Computed values

compound  system  method  remark  result
gas-phase reaction Al(CH3)ClF → AlF + CH3Cl  -  r2SCAN-D4//PBE0-D3(BJ)  the same calculation in ωB97M-V missed its lab check on main-group barriers; the program warned about an electronic state; a bond opens before this saddle, over an unknown barrier  activation enthalpy at 298 K (one step) 415.5 kJ/mol
amorphous InGaZnO4 of low density (5.53 g/cm³)  Ga atom (neighbours O at 1.83, 1.87 and 1.95 Å; nearest metal Ga at 2.76 Å; 1.83 Å from the defect) with the most spin in its sphere at an O vacancy (charge +1; the missing O was bonded to 3 In and 1 Ga; nearest metals Ga at 1.8 Å, In at 2.3 Å, In at 2.5 Å, In at 2.7 Å and Ga at 3.3 Å)  LAK on r2SCAN geometries  not checked against measurements; a learned potential made the glass; the isotropic part lacks core polarization; this form is never the stable one in HSE06  isotropic ⁶⁹Ga hyperfine coupling 2989 MHz; principal ⁶⁹Ga hyperfine value (smallest in size) 2907 MHz; principal ⁶⁹Ga hyperfine value (middle in size) 2910 MHz; principal ⁶⁹Ga hyperfine value (largest in size) 3150 MHz
an O vacancy in amorphous In-Ga-Zn oxide (In:Ga:Zn = 2:1:3)  162-atom sample no. 4, Fermi level at the conduction band minimum, against ½O2  HSE06 (relaxed in HSE06)  a learned potential made the glass; not checked against measurements; corrected for the glass's own relaxation  formation energy at the most stable site (charge +2) 1.42 eV
V_O near the interface of m-HfO2 (001) over amorphous SiO2  2.5 Å into the monoclinic HfO2 from interface 1, total charge 0, reaction: among the atoms of the O vacancy + H2, a step that breaks Hf-H and forms Hf-H and Hf-H  RPBE  one path at one site in one model; a more direct path may be much lower; a doubtful saddle; no saddle lies above both ends; the path dips below its end; the products have a lower arrangement; not checked against measurements  reverse barrier 0.82 eV